Calculated properties

1. AgCs5Cl4 [No. 139], +1.6% uniaxial strain along [001], other dimensions held: PET-MAD-S 1.6 (machine-learned potential) lowest optical phonon at the zone centre (negative if imaginary) 17.61 cm⁻¹
2. Ti6InSn2 [P-62m]: GGA-PBEsol lowest optical phonon at the zone centre (negative if imaginary) 88.74 cm⁻¹, resistivity from phonons at 300 K (in the basal plane) 203.3 μΩ cm, resistivity from phonons at 300 K (along c) 30.95 μΩ cm, electron-phonon coupling constant λ 0.386, electrons' mean free path at 300 K 2.683 nm
3. TlAgGeF6 [No. 149]: HSE lowest optical phonon at the zone centre (negative if imaginary) 23.90 cm⁻¹
4. TiSe2 [R-3m]: optB88-vdW lowest optical phonon at the zone centre (negative if imaginary) 111.1 cm⁻¹
5. KBrCl2 [No. 166], +3% shear strain between [1-100] and [0001]: r²SCAN lowest optical phonon at the zone centre (negative if imaginary) 82.16 cm⁻¹, mean electronic relative permittivity 2.509, long-wavelength refractive index (mean over directions) 1.584
6. Cu2GeS2Te [No. 44], +2% uniaxial strain along [010], other dimensions held: r²SCAN lowest optical phonon at the zone centre (negative if imaginary) 66.67 cm⁻¹
7. InSb2S [No. 2], on the lattice of InSb2Se: GGA-PBEsol lowest optical phonon at the zone centre (negative if imaginary) 16.62 cm⁻¹
8. SnCuAuMg [No. 216]: r²SCAN lowest optical phonon at the zone centre (negative if imaginary) 64.81 cm⁻¹